Simulation summary

Within PET-OMat-S (machine-learned potential), monoclinic ordered Ta₀.₅Nb₀.₅Bi [Cm, no. 8] is found to have a mean atomic volume of 23 A^3/atom.

monoclinic PtCu₅Sn₆ [C2/m, no. 12] was studied in MACE-MPA-0 (machine-learned potential), where its mean atomic volume equals 20 A^3/atom.

hexagonal Ge₂SiC [P6̄m2, no. 187] was studied in r2SCAN+rVV10, where its mean atomic volume equals 22 A^3/atom.

Within PBEsol, monoclinic TaSi₃C₂Ge₂ [Pm, no. 6] is found to have a mean atomic volume of 15 A^3/atom.

Within r²SCAN, tetragonal ordered CdS₀.₅Se₀.₅ [P4/mmm, no. 123] is found to have a mean atomic volume of 22 A^3/atom.

Within revTPSS, hexagonal InSn [P6₃/mmc, no. 194] is found to have a mean atomic volume of 28 A^3/atom.

tetragonal ordered Zr₀.₅Ti₀.₅S₂ [P4̄m2, no. 115] (under 16 GPa) was studied in GFN1-xTB (tight binding) (remark: doubtful: the cell isn't fully relaxed), where its mean atomic volume equals 16 A^3/atom.

orthorhombic NiCoB₂ [Pmn2₁, no. 31] was studied in PBE, where its mean atomic volume equals 8 A^3/atom.

cubic ordered Si₀.₃₇₅Ge₀.₆₂₅ [P4̄3m, no. 215] was studied in PET-OMat-S (machine-learned potential), where its mean atomic volume equals 22 A^3/atom.

Within PET-MAD-S 1.6 (machine-learned potential), tetragonal LiInTa₂N₄ [I4̄m2, no. 119] is found to have a mean atomic volume of 11 A^3/atom.

Within MACE-MPA-0 (machine-learned potential), tetragonal BaMn₂Sb₂ [I4/mmm, no. 139] (-2.4% [110] uniaxial strain) (remark: not the ground state) is found to have a mean atomic volume of 26 A^3/atom.

Within PBEsol, rhombohedral InCo₃BiS₂ [R3̄m, no. 166] ((0001) biaxial strain, ε = -1.5%) is found to have a mean atomic volume of 15 A^3/atom.

Within r²SCAN, monoclinic Ru₂IrNiSi₈ [P2/m, no. 10] ((001) biaxial strain, ε = +1%) is found to have a mean atomic volume of 15 A^3/atom.

Within MACE-MPA-0 (machine-learned potential), monoclinic CrZnSSe [Cm, no. 8] (remark: not the ground state; doubtful) is found to have a mean atomic volume of 23 A^3/atom.

rhombohedral HgPbO₃ [R32, no. 155] ((0001) biaxial strain, ε = -1%) was studied in PBEsol, where its mean atomic volume equals 15 A^3/atom.

Within SevenNet-l3i5 (machine-learned potential), orthorhombic ordered Hf₀.₅ZrTi₀.₅N [Amm2, no. 38] is found to have a mean atomic volume of 15 A^3/atom.